First-principles data

Within LAK on r2SCAN geometries, a Ga atom (bonded to 4 O at 1.83 to 1.86 Å) (the lower in coupling of 2 such) in amorphous InGaZnO4 (cooled at 3 K/ps) (defect-free, quenched sample 7) (remark: such values missed their lab check; a learned potential made the glass) is found to have a ⁷¹Ga C_Q of -14.8 MHz.